Simulation summary

AlH3 (R-3c) / MACE-MPA-0 (machine-learned potential) (remark: without LO-TO splitting) / highest optical phonon frequency at Γ: 1942 cm-1
MnFe2Co2 (Fmmm), -3% biaxial strain in the (001) plane / DFT (PBEsol) / electronic density of states near the Fermi level (within about 0.2 eV): 1.349 states/eV per atom / spin polarization near EF: -17.40 % / largest local spin magnetic moment μ_spin: 2.249 μ_B
ReSSe (P-3m1) / PBE+D3(BJ) / ρ: 9.232 g/cc / average nearest-neighbor distance: 2.432 Å / cell parameter a: 3.149 Å / lattice parameter c: 12.45 Å / average of the 6 shortest interatomic distances from the Re site: 2.469 Å
MgCd2ZnO4 (Pm), uniaxially strained by +2% along [001] / DFT (PBEsol) / cell parameter a: 5.179 Å / unit-cell edge length b: 3.397 Å / lattice parameter c: 6.253 Å / ρ: 5.713 g/cc / average nearest-neighbor distance: 2.028 Å / minimum first-shell distance around Mg: 1.967 Å
ordered Ta0.5Nb0.5Mo (Pmmm) / DFT-LDA / atomic volume: 16.0 Å^3/atom
NbMoGe2Si2 (F222), uniaxially strained by -2.25% along [100] / CHGNet 0.3.0 (machine-learned potential) / strain energy per atom: 1.678 meV per atom / uniaxial tensile stress (negative in compression): -1.483 GPa
YGaAl2N4 (P-42m), uniaxial [001] strain of +1%, laterally clamped / DFT-LDA / calculated electronic band gap: 1.83 eV
cubic perovskite KMgF3 / DFT-LDA / calculated minimum direct energy gap: 6.964 eV
Cs2NaBr3 (P-3m1), lattice fixed to that of Cs2NaCl3 / DFT (PBEsol) / lowest zone-center optical phonon frequency (negative if imaginary): 52.77 cm-1
WHfCSi (R3m) / MACE-MPA-0 (machine-learned potential) / atomic volume: 14.0 Å^3/atom
Co3Si (P63/mmc), spins alternating (0001) planes / DFT (r2SCAN) (remark: doubtful: it includes the strain energy of another functional's geometry) / energy difference ΔE relative to the calculation started from ferromagnetic (FM) order: 72.16 meV per Co atom
B1 NdS / DFT (PBE) / electronic density of states near the Fermi level (within about 0.2 eV): 1.823 states/eV per atom / average band velocity magnitude at EF: 1.300 10⁵ m/s / spin polarization near EF: 84.45 % / largest local spin magnetic moment μ_spin: 3.361 μ_B
MoSe2, isolated sheet, in-plane εxx = εyy = +0.5% / DFT (PBE) / average nearest-neighbor distance: 2.544 Å / separation of the outermost nuclei along the surface normal: 3.327 Å / minimum first-shell distance around Se: 2.544 Å / maximum first-shell bond length around selenium: 2.544 Å
ordered Ge0.7Si0.3 (R3m), (0001) biaxial strain, ε = -1.5% / DFT (PBEsol) / strain perpendicular to the (0001) plane: 0.644 %
SnGe (F-43m) / revTPSS / incompressibility: 52 GPa
CsInMoS4 (F-43m) / DFT (r2SCAN) / atomic volume: 54.7 Å^3/atom
Ba3Al2Si2 (Immm) / DFT-LDA / electronic density of states near the Fermi level (within about 0.2 eV): 0.543 states/eV per atom
La2PbHfO6 (R-3), under 1.5 GPa / DFT (r2SCAN) / cell parameter a: 6.159 Å / lattice parameter c: 14.55 Å / ρ: 7.918 g/cc / average nearest-neighbor distance: 2.179 Å / minimum first-shell distance around O: 2.084 Å / maximum first-shell bond length around oxygen: 2.084 Å
Sn2GeSiO8 (Pmmm) / MACE-MPA-0 (machine-learned potential) / lowest zone-center optical phonon frequency (negative if imaginary): -46.84 cm-1
Cd8SSe7 (Pm) / DFT-LDA / me*: 0.05 mₑ
ordered Hf0.5Zr0.5Se2, isolated sheet / GLLB-SC / hole eff. mass (directional harmonic avg.): 0.209 mₑ
Bi-2212 (Bi2Sr2CaCu2O8) (I4/mmm) / AM05 (remark: doubtful) / electronic density of states near the Fermi level (within about 0.4 eV): 0.169 states/eV per atom
Ni6SbS2 (I4mm) / PET-OMat-S (machine-learned potential) / formation energy: -0.22 eV/atom
NaYF4 (R-3m) / SCAN / atomic volume: 13.5 Å^3/atom